Within r2SCAN meta-GGA, NiPt2Se4 [Fd-3m] is found to have a density of states at the Fermi energy including spin-orbit interaction of 0.24 per eV per atom. Within r2SCAN meta-GGA, Sr2Pt5Si3 [Ibam] is found to have a Vzz(Sr) of -2.23 ×10²¹ V/m², an electric field gradient asymmetry η at the strontium nucleus of 0.57, a magnitude of the Sr quadrupole coupling constant of 16.4 MHz and a frequency of the uppermost Sr NQR line of 2.66 MHz.